Si(100)-2×1 covered by OH and H (one each per dimer), same-side OH arrangement along the dimer row, reaction O-H* + HfCl4 → O-HfCl3* + HCl (first ligand exchange), slab model with a 1.18 nm² lateral cell
functional: transition-state theory on rev-vdW-DF2//r2SCAN+rVV10
remark: r2SCAN+rVV10 missed its lab check on barriers
decadic logarithm of the rate per available site in 1/s, from the gas phase over the barrier, at 1 Torr and 300 °C: 4.0
decadic logarithm of the rate per available site in 1/s, from the gas phase over the barrier, at 1 Torr and 400 °C: 3.5
log10 k (s⁻¹) for barrier crossing from the adsorbed state, 100 °C: 5.7
log10 k (s⁻¹) for barrier crossing from the adsorbed state, 200 °C: 7.2
log10 k (s⁻¹) for barrier crossing from the adsorbed state, 300 °C: 8.2
log10 k (s⁻¹) for barrier crossing from the adsorbed state, 400 °C: 8.9

otherwise H-saturated Si(001)(2×1) containing rebonded SB steps, reaction Si2H6(g) → Si2H5* + H* (dissociative adsorption; Si2H5 goes to the Ge atom and H to the Si atom) at two neighbouring rebonded atoms at a step's foot (bare Si and bare Ge), slab model with a 4.73 nm² lateral cell
functional: transition-state theory on HSE06-D3(BJ)//r2SCAN+rVV10
remark: r2SCAN+rVV10 missed its lab check on barriers
decadic logarithm of the rate per available site in 1/s, from the gas phase over the barrier, at 1 Torr and 800 °C: 4.5
decadic logarithm of the rate per available site in 1/s, from the gas phase over the barrier, at 1 Torr and 1000 °C: 4.1
log10 k (s⁻¹) for barrier crossing from the adsorbed state, 400 °C: 11.3
log10 k (s⁻¹) for barrier crossing from the adsorbed state, 600 °C: 11.5
log10 k (s⁻¹) for barrier crossing from the adsorbed state, 800 °C: 11.7
log10 k (s⁻¹) for barrier crossing from the adsorbed state, 1000 °C: 11.7

OH-terminated amorphous SiO₂ (4.1 OH nm⁻²), etch step (*O)2Si(OH)2 + H2O(g) → (*O)Si(OH)3 + *OH (H2O breaking the Si-O back bond, with a neighbouring group of the surface as the proton's relay; once the site has reacted with 1 H2O), initial coordination shell of the reacting Si: 4 O at 1.61, 1.63, 1.63 and 1.63 Å, scissile bond 1.63 Å, supercell area 1.45 nm²
functional: transition-state theory on RPBE//r2SCAN+rVV10
remark: r2SCAN+rVV10 missed its lab check on barriers; one patch of a glass that a learned potential made; one site of one small amorphous model; the surface is metastable, as it has a lower form
log base 10 of the number of barrier crossings per second per open site from the gas at 25 °C and 1 Torr: -26.9
log base 10 of the number of barrier crossings per second per open site from the gas at 250 °C and 1 Torr: -14.9
log base 10 of the number of barrier crossings per second per open site from the gas at 600 °C and 1 Torr: -8.5
log₁₀ of the surface reaction rate constant k (s⁻¹) from the adsorbed state at 25 °C: -20.1
log₁₀ of the surface reaction rate constant k (s⁻¹) from the adsorbed state at 250 °C: -6.6

β-Si3N4(10-10) with 4.5 NH2 and 4.5 NH per nm², etch step (*N)3Si(NH2) + HF(g) → (*N)2SiF(NH2) + *NH (HF breaking the Si-N back bond, with a neighbouring group of the surface as the proton's relay), 1.32 nm² cell
functional: transition-state theory on RPBE//r2SCAN+rVV10
remark: r2SCAN+rVV10 missed its lab check on barriers
log base 10 of the number of barrier crossings per second per open site from the gas at 250 °C and 1 Torr: -10.1
log base 10 of the number of barrier crossings per second per open site from the gas at 600 °C and 1 Torr: -4.9
log₁₀ of the surface reaction rate constant k (s⁻¹) from the adsorbed state at 25 °C: -18.1
log₁₀ of the surface reaction rate constant k (s⁻¹) from the adsorbed state at 250 °C: -4.8
log₁₀ of the surface reaction rate constant k (s⁻¹) from the adsorbed state at 600 °C: 2.2